Computed values

Formula; Space group; System; Functional; Phonon thermal conductivity along c at 300 K from Boltzmann transport calculations with the HSE06 hybrid functional [W/(m·K)]
SrScAlTiO6; P21; temperature: 300; hybrid DFT (HSE06); 3.23